Calculated properties

formula & symmetry & system & method & result \\
\hline
MgY$_3$N & Pm$\bar{3}$m & - & PBEsol+SOC & density of states within about 0.2 eV of the Fermi level 1.062 states/eV per atom \\
CoNi$_2$In$_3$ & P4/mmm & - & HSE06 & density of states within about 0.2 eV of the Fermi level 0.237 states/eV per atom; spin polarisation near the Fermi level 2.43 %; largest spin moment on one atom 1.735 μB \\
Zr$_3$NbN$_4$ & Pmm2 & - & mBEEF & density of states within about 0.2 eV of the Fermi level 0.378 states/eV per atom \\
MnCo$_4$Ga$_3$ & R$\bar{3}$m & - & HSE06 & density of states within about 0.2 eV of the Fermi level 0.370 states/eV per atom; spin polarisation near the Fermi level -41.61 %; largest spin moment on one atom 4.007 μB \\
Pt3SiGe4 & R3m & - & r²SCAN & density of states within about 0.2 eV of the Fermi level 0.376 states/eV per atom \\
AlTaGe & P4/nmm & - & HISS & density of states within about 0.2 eV of the Fermi level 0.332 states/eV per atom \\
LaCu$_4$Ag$_2$ & I4/mmm & - & LDA+SOC & density of states within about 0.2 eV of the Fermi level 0.625 states/eV per atom \\
AuPt & Pmmn & - & AM05 & density of states within about 0.2 eV of the Fermi level 0.960 states/eV per atom; mean Fermi velocity 3.643 10⁵ m/s \\
TiCoGe & P$\bar{6}$2m & - & PBEsol+SOC & density of states within about 0.2 eV of the Fermi level 0.829 states/eV per atom; largest spin moment on one atom 0.309 μB; largest orbital moment on one atom, in size 0.016 μB \\
ZrTaN & P4/nmm & - & PBEsol & density of states within about 0.2 eV of the Fermi level 0.462 states/eV per atom; Drude plasma energy (mean over directions) 5.260 eV; Drude plasma energy (in the basal plane) 5.696 eV; Drude plasma energy (along c) 4.259 eV; resistivity times mean free path, ρλ (mean over directions) 11.05 10⁻¹⁶ Ω m²; resistivity times mean free path, ρλ (in the basal plane) 9.516 10⁻¹⁶ Ω m² \\
AuCd-type MoPt & - & ε_[001] = -1%, uniaxial & LDA (VWN) & density of states within about 0.2 eV of the Fermi level 0.766 states/eV per atom; mean Fermi velocity 3.621 10⁵ m/s \\
Sc$_2$Zn & I4/mmm & - & LDA & density of states within about 0.2 eV of the Fermi level 1.440 states/eV per atom; mean Fermi velocity 1.766 10⁵ m/s \\
Ge$_3$C & R$\bar{3}$m & - & AM05 & density of states within about 0.2 eV of the Fermi level 0.079 states/eV per atom \\
W2CuPt & Pmmm & - & optB88-vdW & density of states within about 0.2 eV of the Fermi level 0.559 states/eV per atom; mean Fermi velocity 4.834 10⁵ m/s \\
Rh$_2$Cu$_3$ & I4/mmm & at 16 gigapascals & PBEsol & density of states within about 0.2 eV of the Fermi level 1.310 states/eV per atom; spin polarisation near the Fermi level -1.71 %; largest spin moment on one atom 0.049 μB \\
CaCu$_2$Sn$_2$ & C2/m & - & LDA & density of states within about 0.2 eV of the Fermi level 0.363 states/eV per atom; shear modulus (Hill average) 31.65 GPa; Young's modulus (Hill average) 83.18 GPa; Poisson's ratio (Hill average) 0.314; longitudinal speed of sound in a polycrystal 4.176 km/s; transverse speed of sound in a polycrystal 2.174 km/s \\